DFT results

1. α-cristobalite SiO2(101) with 4.9 single silanols per nm², gain peak (mostly the rock of CH3 bonded to N) in the infrared difference spectrum (after less before, reacting groups only, field normal to the surface, 20 cm-1 line width) of the step O-H* + Mo(NMe2)4 → O-Mo(NMe2)3* + HNMe2, 1.6 nm² cell: r²SCAN+rVV10 (remark: not checked against measurements; the product may have lower forms) gain in integrated IR intensity per cell, taken as that of one line of matching height 2.3 km/mol